Crystal	Space group	System	Theory	Remark	Result
tetragonal MgCdRh8Zn4Si2	I4/mmm	+4.5% shear strain between [001] and [100]	DFT (r2SCAN)	-	mean nearest-neighbor separation 2.524 Å; minimum first-shell distance around Rh 2.485 Å; distance from Rh to its farthest first-shell neighbor 3.013 Å
BaV3O8	C2/m	+2% biaxial strain in the (001) plane	DFT-PBEsol	doubtful: the average over energy may be far from the value at the Fermi level itself, and can even change the other way	N(E) within ~0.4 eV of EF 0.305 states/eV per atom
tetragonal La12Sn3Al	P4/mmm	-	DFT-PBEsol	-	V/N 30.0 Å³ per atom
Co3Pd5	P4/mmm	+3% biaxial strain in the (001) plane	DFT (r2SCAN)	-	magnetic moment 0.98 μB per atom
rhombohedral Ba2TlNbO6	R-3	-	hybrid DFT (HSE06)	doubtful	directional harmonic mean hole mass ⟨1/mh*⟩⁻¹ 0.678 mₑ
orthorhombic GaB4P4Sb	Imm2	-	MACE-MPA-0 (machine-learned potential)	-	incompressibility 122 GPa
tetragonal Sc4Pd4SnPb	P4/mbm	-	DFT-PBEsol	-	ΔHf -0.85 eV per atom
cubic K4Ta3NbO12	Im-3m	-1% biaxial strain in the (111) plane	MACE-MPA-0 (machine-learned potential)	-	V/N 13.0 Å³ per atom